{"compound": "elemental ruthenium (Ru)", "space_group": "Fm-3m", "system": "uniaxial deformation normal to the (111) planes, Poisson effect suppressed", "method": "r2SCAN", "remark": "run without spin, though a magnetic state lies lower at the highest stress", "spacing of the Ru-Ru neighbours stretched most by the load at 0% strain in tension [Å]": 2.676, "spacing of the Ru-Ru neighbours stretched most by the load at 1.2% strain in tension [Å]": 2.698, "spacing of the Ru-Ru neighbours stretched most by the load at 3% strain in tension [Å]": 2.730}